{"formula": "NbCoSn half-Heusler", "xc": "r2SCAN", "average self-force constant of Nb [N/m]": 211, "average self-force constant of Co [N/m]": 202, "average self-force constant of Sn [N/m]": 208}
{"formula": "orthorhombic K2ZnTe2", "sg": "Ibam, No. 72", "xc": "r²SCAN+rVV10", "average self-force constant of K [N/m]": 27, "average self-force constant of Zn [N/m]": 76, "average self-force constant of Te [N/m]": 70}
{"formula": "monoclinic manganese orthoarsenate", "sg": "P2_1/c, No. 14", "xc": "r²SCAN+U", "average self-force constant of Mn [N/m]": 136, "average self-force constant of As [N/m]": 781, "average self-force constant of O [N/m]": 252}
{"formula": "Rb2NiCl6", "sg": "Fm-3m", "xc": "r²SCAN+U+rVV10", "average self-force constant of Rb [N/m]": 31, "average self-force constant of Ni [N/m]": 304, "average self-force constant of Cl [N/m]": 79}